According to r2SCAN on r2SCAN+rVV10 geometries, an O atom (bonded to H and C; donating an H bond to F) of intact adsorbed HCOOH on amorphous HfO2 with 6.7 F per nm² (coverage 0.84 per nm²) (remark: one small patch, and a learned potential made the glass; the surface is metastable, as it has a lower form; at best metastable, as a reacted form is lower; a bond of the surface opens; less sure, as electrons probably drifted into a level that the hole pulls down) has a Bader charge of O (with the core hole, counting its charge) of -0.71 e and an adsorbate's gain of Bader electrons with the core hole (which overstates the charge transfer) of 0.23.